First-principles data

CrAcSrO4 (I4mm, No. 107), (110) face, sites: 1
functional: the study of adsorption in the RPA (on RPBE's orbitals and r²SCAN's structures)
CO adsorption energy (RPA): -0.33 eV

PtIr2Mo2B5 (Amm2, No. 38), (010) face, sites: 2
functional: RPA, on RPBE's structures
CO adsorption energy (RPA): -2.20 eV

Al2CuRh (Fm-3m, No. 225), (110) face, sites: 2
functional: RPA, on RPBE's structures
CO adsorption energy (RPA): -0.74 eV

Ti6Si2B (P-62m), (0001) surface
functional: RPA, on RPBE's structures
CO adsorption energy (RPA): -3.46 eV

IrRh2Mg (Imm2, No. 44), (101) face
functional: RPA, on RPBE's structures
CO adsorption energy (RPA): -1.67 eV

MoTiB (Cmcm, No. 63), (010) face
functional: RPA, on RPBE's structures
CO adsorption energy (RPA): -2.99 eV

Pd5GeSb (P4/mmm), (112) surface
functional: RPA, on RPBE's structures
CO adsorption energy (RPA): -1.09 eV

Zn3Ag2Nd (P6/mmm, No. 191), (0001) face, sites: 2
functional: RPA, on RPBE's structures
CO adsorption energy (RPA): -0.48 eV

WSi (P4/nmm, No. 129), (001) face, sites: 2
functional: RPA, on RPBE's structures
CO adsorption energy (RPA): -0.47 eV

CaCo2B6 (Immm), (121) surface
functional: RPA, on RPBE's structures
CO adsorption energy (RPA): -1.24 eV

Ti2Si (P-62m, No. 189), (0001) face
functional: RPA, on RPBE's structures
CO adsorption energy (RPA): -2.50 eV

Ni4Nb (Imma, No. 74), (001) face
functional: RPA, on RPBE's structures
CO adsorption energy (RPA): -1.50 eV

zirconium digermanide (Cmcm, No. 63), (131) face, sites: 2
functional: RPA, on RPBE's structures
CO adsorption energy (RPA): -0.90 eV

V2ZnC (P63/mmc), (0001) surface
functional: RPA, on RPBE's structures
CO adsorption energy (RPA): -1.95 eV

Zr2Y2N3 (C2/m, No. 12), (31-1) face
functional: RPA, on RPBE's structures
CO adsorption energy (RPA): -2.60 eV

Ga2Ti (I41/amd, No. 141), (001) face, sites: 2
functional: RPA, on RPBE's structures
CO adsorption energy (RPA): -1.04 eV